Formula; System; Theory; Remark; Indium-115 quadrupolar coupling C_Q [MHz]; Asymmetry η_Q of the quadrupole coupling tensor
low-density a-InGaZnO4 (ρ = 5.24 g/cm³); "In atom (bonded to 6 O; 3.51 Å from the defect) at interstitial H (charge +1; as a hydroxyl; nearest metals Ga at 2.3 Å, Zn at 2.6 Å, Zn at 2.8 Å, Ga at 3.3 Å and In at 3.5 Å)"; r²SCAN; "such values missed their lab check, which had only other elements; a learned potential made the glass"; 237; 0.50